crystal & case & functional & remark & result \\
\hline
bare W(110) & reaction Mo(C6H6)2 → C12H11Mo* + H* (by C-H scission) at a full inhibitor layer of (dimethylamino)trimethylsilane (bound by SiMe3(NMe2) → SiC5H14N* + ½ H2; 2.0 per nm²), 1.48 nm² cell & rev-vdW-DF2//r2SCAN+rVV10 & not checked against measurements; a structure isn't fully relaxed; no path to this product was searched; the inhibitors move aside, over an unknown barrier & reaction energy (from the separated reactants to the adsorbed products) -1.52 eV \\
gas-phase dissociative ionization e⁻ + SnCl4(py) → SnCl3(py)⁺ + Cl + 2 e⁻ & py: pyridine & ωB97M-V//ωB97X-D3(BJ) & not checked against measurements & thermochemical threshold energy at 0 K 9.78 eV \\
amorphous In-Ga-Zn oxide (In:Ga:Zn = 1:4:1) & Ga atom (bonded to 6 O; 3.69 Å from the defect) at an O vacancy (charge 0; the missing O was bonded to 3 Ga; nearest metals Ga at 1.5 Å, Ga at 1.7 Å, Ga at 2.3 Å, Ga at 3.1 Å and Zn at 3.1 Å) & HSE06 on r2SCAN geometries & such values missed their lab check; a learned potential made the glass & quadrupole coupling C_Q of ⁷¹Ga -5.6 MHz \\
Rh(111) with adsorbed CH$_3$N(C)CH$_2$ & - & optB88-vdW//rev-vdW-DF2 & the same calculation in rev-vdW-DF2 missed its lab check & formation energy (against CH4(g), NH3(g) and H2(g)) 2.86 eV \\